First-principles data

crystal & space group & case & functional & remark & result \\
\hline
W(110), with half a layer of O in threefold hollows (2×1) & - & N atom (in C6H18HfN3; bonded to 2 C and Hf; one of 2 alike) of the adsorbed product of the step Hf(NMe2)4 → Hf(NMe2)3* + NMe2*, coverage 0.88 per nm² & r2SCAN ΔSCF on r2SCAN+rVV10 geometries & not checked against measurements; the product may have lower forms; the hole is probably overscreened in this small cell & N 1s core-level shift relative to N bonded to 2 C and Hf in gas-phase Hf(NMe2)4 (adsorbate-free surface's work function added) 0.13 eV; final-state (screening) part of the N 1s shift (relative to N bonded to 2 C and Hf in gaseous Hf(NMe2)4, after adding the adsorbate-free surface's work function) -1.48 eV \\
amorphous HfO2 with 6.7 OH groups/nm² & - & N atom (in C4H12HfN2; bonded to 2 C and Hf) of the adsorbed product of the step O-H* + O-Hf(NMe2)3* → (O)2Hf(NMe2)2* + HNMe2 (earlier: Hf(NMe2)4 binds at O-H and loses NMe2 as HNMe2), surface coverage 0.84 nm⁻² & r2SCAN ΔSCF on r2SCAN+rVV10 geometries & not checked against measurements; one small patch, and a learned potential made the glass; the product may have lower forms & N 1s core-level shift with respect to N bound to 2 C and Hf in gas-phase Hf(NMe2)4 -0.91 eV; initial-state contribution to the N 1s core-level shift relative to N bonded to 2 C and Hf in gas-phase Hf(NMe2)4 -0.04 eV; screening component of ΔEB(N 1s) vs. N bound to 2 C and Hf in TDMAH vapor -0.87 eV \\
bare GaAs(110) & - & N atom (in C6H18N3Ti; bonded to 2 C and Ti; one of 2 alike) of the adsorbed product of the step Ti(NMe2)4 → Ti(NMe2)3* + NMe2*, coverage 0.74 per nm² & PBEsol ΔSCF on r2SCAN+rVV10 geometries & not checked against measurements; the product may have lower forms; less sure, as electrons probably drifted into a level that the hole pulls down & N 1s XPS chemical shift vs. N bonded to 2 C and Ti in gas-phase Ti[N(CH3)2]4 0.56 eV \\
clean TiN(100) slab & - & N atom (in C6H14N; bonded to 2 C, and to Ti of the surface) of the adsorbed product of the step SiH3* → SiH2* + H* (earlier: SiH3(NiPr2) dissociates at its bond to NiPr2), surface coverage 0.86 nm⁻² & r2SCAN ΔSCF on r2SCAN+rVV10 geometries & not checked against measurements; the product may have lower forms & ΔBE(N 1s) vs. N bonded to 2 C and Si in SiH3(NiPr2)(g) (adsorbate-free surface work function added) -3.30 eV; initial-state part of the N 1s shift (relative to N bonded to 2 C and Si in gaseous SiH3(NiPr2), after adding the adsorbate-free surface's work function) -0.65 eV; final-state (screening) part of the N 1s shift (relative to N bonded to 2 C and Si in gaseous SiH3(NiPr2), after adding the adsorbate-free surface's work function) -2.65 eV \\
(010)-oriented β-Ga2O3 with a hydroxylated surface (terminal OH: 5.8 × 10¹⁴ cm⁻², bridging OH: 5.8 × 10¹⁴ cm⁻²) & - & N atom (in C6H18N3Ti; bonded to 2 C and Ti, and to Ga of the surface) of the adsorbed product of the step O-H* + Ti(NMe2)4 → O-Ti(NMe2)3* + HNMe2, surface coverage 0.73 nm⁻² & PBEsol ΔSCF on r2SCAN+rVV10 geometries & not checked against measurements; the product may have lower forms & N 1s XPS chemical shift vs. N bonded to 2 C and Ti in gas-phase Ti[N(CH3)2]4 -0.06 eV \\
hydroxylated (111) surface of bixbyite-type In2O3 with a bridging OH coverage of 3.4 nm⁻² & - & N atom (in C4H13N2Si; bonded to 2 C and Si) of the adsorbed product of the step O-H* + SiH(NMe2)3 → O-SiH(NMe2)2* + HNMe2, surface coverage 0.56 nm⁻² & PBEsol ΔSCF on r2SCAN+rVV10 geometries & not checked against measurements; the product may have lower forms & shift in nitrogen 1s binding energy from that of nitrogen bonded to 2 C and Si in tris(dimethylamino)silane vapour -0.61 eV \\
bare Ge(100), with buckled dimers (p(2×2)) & - & N atom (in C8H24N4Ta; bonded to 2 C and Ta, and to Ge of the surface) of the adsorbed product of the step Ta(NMe2)5 → Ta(NMe2)4* + NMe2*, coverage 0.78 per nm² & HSE06 ΔSCF on r2SCAN+rVV10 geometries & not checked against measurements; the product may have lower forms & N 1s binding energy shift with respect to N bonded to 2 C and Ta in gaseous pentakis(dimethylamido)tantalum, average of 5 such atoms 1.41 eV \\
H-terminated diamond(111) surface, one H atom per outermost C atom & - & N atom (in C6H18HfN3; bonded to 2 C and Hf; one of 3 alike) of the adsorbed product of the step C-H* + Hf(NMe2)4 → C-Hf(NMe2)3* + HNMe2, surface coverage 1.14 nm⁻² & HSE06 ΔSCF on r2SCAN+rVV10 geometries & not checked against measurements; the product may have lower forms & N 1s core-level shift with respect to N bound to 2 C and Hf in gas-phase Hf(NMe2)4 -0.46 eV \\
Al2SiO5 on GaN(0001) & - & N atom (bonded to 1 Si at 1.89 Å and 3 Ga at 1.97 to 1.98 Å; bonded to the added Si; 1.6 Å into the GaN from the interface at the Ga face (0001) of GaN) at a Ga dangling bond (backed by three N) with Si in place of the Ga (charge 0; 0.7 Å into the GaN from the interface at the Ga face (0001) of GaN) in a stack & r2SCAN ΔSCF on HSE06 geometries & atoms' shifts narrowly missed their lab check; one small model of the interface & ΔBE(N 1s) vs. the interior average of defect-free GaN 0.12 eV \\
beta-Si3N4 & P63/m & interstitial Rh, charge -3, atom: N with 4 Si at 1.79 to 1.93 Å, 2.8 Å from the defect & HSE06 ΔSCF on r2SCAN geometries & such values missed their lab check; metastable, as the same atoms form a lower defect & N 1s core-level shift relative to the same site in the perfect crystal -3.16 eV; N 1s core-level binding energy shift relative to the average over N sites in the perfect crystal -3.06 eV \\
Si3N4/Al0.25Ga0.75N (polar faces) & - & N atom (bonded to 4 Ga at 1.93 to 1.97 Å; 2.3 Å from the defect's centre; 3.8 Å into the Al0.25Ga0.75N from the interface at the metal face (0001) of Al0.25Ga0.75N) at interstitial H (charge -1; 5.1 Å into the Al0.25Ga0.75N from the interface at the metal face (0001) of Al0.25Ga0.75N) in a stack & PBEsol ΔSCF on HSE06 geometries & atoms' shifts narrowly missed their lab check; one small model of the interface & ΔBE(N 1s) vs. the interior average of defect-free Al0.25Ga0.75N -0.48 eV; N 1s core-level shift in the initial-state approximation, relative to the average for atoms inside the Al0.25Ga0.75N in the absence of the defect -0.29 eV; final-state contribution to the N 1s binding-energy shift relative to the mean line inside defect-free Al0.25Ga0.75N -0.19 eV \\
SiO2/GaN (polar faces) & - & N atom (bonded to 1 Ge at 1.78 Å and 3 Ga at 2.04 to 2.06 Å; bonded to the added Ge; 1.3 Å into the GaN from the interface at the Ga face (0001) of GaN) at a Ga dangling bond (backed by three N) with Ge in place of the Ga (charge +2; 1.2 Å into the GaN from the interface at the Ga face (0001) of GaN) in a stack & HSE06 ΔSCF & atoms' shifts narrowly missed their lab check; one small model of the interface & defect-induced shift in the N 1s binding energy of the same atom 2.06 eV \\